Computed values

* CsScGeBr6 (space group P312): r2SCAN+rVV10 V_zz at the Br nucleus -14.5 ×10²¹ V/m², asymmetry parameter of the electric field gradient at Br 0.43, unsigned quadrupole coupling constant (QCC) of Br 108 MHz, highest-frequency Br NQR line 55.7 MHz
* LiPb2OsO6 (space group I4/m): DFT (r2SCAN) V_zz at the Li nucleus 0.07 ×10²¹ V/m², asymmetry parameter of the electric field gradient at Li 0.00, unsigned quadrupole coupling constant (QCC) of Li 0.063 MHz, highest-frequency Li NQR line 0.032 MHz, V_zz at the Pb nucleus -10.0 ×10²¹ V/m², asymmetry parameter of the electric field gradient at Pb 0.00
* Y5BiTe4 (space group Immm): r2SCAN+rVV10 V_zz at the Bi nucleus -2.03 ×10²¹ V/m², asymmetry parameter of the electric field gradient at Bi 0.53, unsigned quadrupole coupling constant (QCC) of Bi 20.7 MHz, highest-frequency Bi NQR line 3.37 MHz
* wurtzite CdSe: r2SCAN+rVV10 V_zz at the Cd nucleus 0.23 ×10²¹ V/m², asymmetry parameter of the electric field gradient at Cd 0.00, V_zz at the Se nucleus 0.169 ×10²¹ V/m², asymmetry parameter of the electric field gradient at Se 0.00
* Nd3AgSiS7 (space group P63): DFT (r2SCAN) V_zz at the Ag nucleus 16.9 ×10²¹ V/m², asymmetry parameter of the electric field gradient at Ag 0.00, V_zz at the Si nucleus -1.05 ×10²¹ V/m², asymmetry parameter of the electric field gradient at Si 0.00
* Pd14CuGe (space group Amm2): DFT (r2SCAN) V_zz at the Cu nucleus 2.82 ×10²¹ V/m², asymmetry parameter of the electric field gradient at Cu 0.08, unsigned quadrupole coupling constant (QCC) of Cu 15.0 MHz, highest-frequency Cu NQR line 7.50 MHz, V_zz at the Ge nucleus -3.89 ×10²¹ V/m², asymmetry parameter of the electric field gradient at Ge 0.04
* Y2AuZn3Al4 (space group P-4m2): DFT (r2SCAN) V_zz at the Y nucleus 3.29 ×10²¹ V/m², asymmetry parameter of the electric field gradient at Y 0.07
* SrPtAl11 (space group C2/m): DFT (r2SCAN) V_zz at the Sr nucleus -1.57 ×10²¹ V/m², asymmetry parameter of the electric field gradient at Sr 0.71, unsigned quadrupole coupling constant (QCC) of Sr 11.6 MHz, highest-frequency Sr NQR line 1.84 MHz
* RbNp2Br11 (space group Ibam): r2SCAN+U V_zz at the Rb nucleus 0.89 ×10²¹ V/m², asymmetry parameter of the electric field gradient at Rb 0.56, unsigned quadrupole coupling constant (QCC) of Rb 2.86 MHz, highest-frequency Rb NQR line 1.51 MHz
* PdAu6In2 (space group C2/m): DFT (r2SCAN) V_zz at the Pd nucleus -5.54 ×10²¹ V/m², asymmetry parameter of the electric field gradient at Pd 0.03, unsigned quadrupole coupling constant (QCC) of Pd 88.4 MHz, highest-frequency Pd NQR line 26.5 MHz, V_zz at the In nucleus -2.04 ×10²¹ V/m², asymmetry parameter of the electric field gradient at In 0.41
* C7H14INaO6 (space group C222_1): r2SCAN+rVV10 V_zz at the Na nucleus -0.57 ×10²¹ V/m², asymmetry parameter of the electric field gradient at Na 0.99, unsigned quadrupole coupling constant (QCC) of Na 1.45 MHz, highest-frequency Na NQR line 0.832 MHz, V_zz at the I nucleus -8.03 ×10²¹ V/m², asymmetry parameter of the electric field gradient at I 0.53
* C13H15NO3 (space group Cc): r2SCAN+rVV10 V_zz at the N nucleus -5.58 ×10²¹ V/m², asymmetry parameter of the electric field gradient at N 0.25, unsigned quadrupole coupling constant (QCC) of N 2.76 MHz, highest-frequency N NQR line 2.24 MHz